Simulation summary

Crystal & Case & Method & Remark & Minimum Al–N bond length [Å] & d_max(Al–N) [Å] & Length of the Al-N bond to the adsorbed species [Å] \\
\hline
pristine AlN(10-10) & surface Al atom (bonded to 3 N, and to N of the adsorbate; level with the adsorbate-free surface's top heavy atom) beside reacted SiMe3(NHSiMe3) (split into C5H16NSi2 (on Al and N) and CH3 (on Al)), coverage 0.59 per nm² & r2SCAN+rVV10 & other products may be lower & 1.79 & 1.90 & 1.99 \\